crystal  space group  case  functional  remark  result  expt.
Ca2SnO4  Pbam, No. 55  -  HSE12s  -  theoretical E_g^dir 4.938 eV  band gap = 5.05 eV
SrHfPd2  P4/mmm, No. 123  (110) face, slab thickness = 9.6 Å  r²SCAN  -  density of states within about 0.2 eV of the Fermi energy 0.681 states/eV per atom  -
Y2ScInN4  Pmm2, No. 25  neutral indium interstitial (In_i), 32-atom cell, chemical potentials of the pure elements  GGA-PBEsol  -  E_form 8.36 eV  -
WC-type ZrTe  -  zirconium-site tungsten (W_Zr), substituted fraction x = 1/18  DFT-LDA  -  density of states within about 0.4 eV of the Fermi energy 0.422 states/eV per atom  -
Hf3GeCN  P-3m1, No. 164  nitrogen-site oxygen (O_N), 25% O substitution  GGA-PBEsol  -  density of states within about 0.4 eV of the Fermi energy 0.318 states/eV per atom  -
La3IrIn3Sn2  P-62m, No. 189  -  r²SCAN+SOC  -  E_form -0.81 eV/atom  -
AgSn2  I4/mmm, No. 139  neutral interstitial carbon atom (C_i), supercell size: 27 atoms  r²SCAN  -  density of states within about 0.4 eV of the Fermi energy 0.382 states/eV per atom  -
Ga3NPAs  Imm2, No. 44  -  SevenNet-0 (machine-learned potential)  -  E_form -0.19 eV/atom  -
BaRh4O8  R-3m  S substituting for O (site 1 of 2), 1 in 16  M08-HX  -  theoretical largest E_g near the Fermi energy 2.725 eV; theoretical ε(lowest unoccupied) − ε(highest occupied) 2.456 eV  -
Ta4VMo  P4/mmm, No. 123  -  GGA-PBEsol  -  E_form -0.06 eV/atom  -
Cd3ZnS3Te  R3m, No. 160  tellurium-site selenium (Se_Te), substituted fraction x = 1/4  vdW-DF-C09  doubtful: it includes the strain energy of another functional's geometry  substitution energy -0.81 eV  -
LiGeBiTe3  P3m1, No. 156  (11-20) face, slab thickness = 4.3 Å  vdW-DF3-opt2  -  electron affinity χ 3.72 eV  -
W3MoS7Te  P3m1, No. 156  sulfur-site arsenic (As_S) (site 2 of 7), substituted fraction x = 1/28  HSE06+D3(BJ)  -  theoretical ε(lowest unoccupied) − ε(highest occupied) 0.000 eV  -
ordered chalcopyrite ZnSnP2  -  zinc-site hafnium (Hf_Zn), substituted fraction x = 1/8  GGA-PBEsol  doubtful: the moment doesn't fit the electron count, so bands are partly filled on this k-mesh  total spin magnetic moment of the cell 0.593 Bohr magnetons; largest single-site spin moment (m_max) 0.127 Bohr magnetons  -
CsCaMnCl6  C2, No. 5  chlorine-site selenium (Se_Cl) (site 1 of 3), substituted fraction x = 1/18  GGA-PBEsol  -  substitution energy 2.24 eV  -
Ga4Si2TeSe  I-4  -  r²SCAN  -  bulk modulus B 60 GPa  -